{"compound": "cubic CdIn2S4 (100)", "system": "terminated by half a layer of Cd, with 2 S beneath, from the bulk band edges", "method": "r2SCAN meta-GGA", "electron affinity (EA) [eV]": 4.7}
{"compound": "P2SrZn2 (10-12)", "space_group": "P-3m1", "system": "P-terminated, with Zn beneath, from the bulk band edges", "method": "r2SCAN meta-GGA", "electron affinity (EA) [eV]": 3.2}
{"compound": "CuAu-ordered InGaP2", "space_group": "P-4m2", "system": "(112) surface, ending in P over InGa, from the bulk band edges", "method": "r2SCAN meta-GGA", "electron affinity (EA) [eV]": 4.0}
{"compound": "Al2N4Sr3 (001)", "space_group": "Pnna", "system": "terminated by 2 Sr, with Sr beneath, from the bulk band edges", "method": "r2SCAN meta-GGA", "electron affinity (EA) [eV]": -0.1}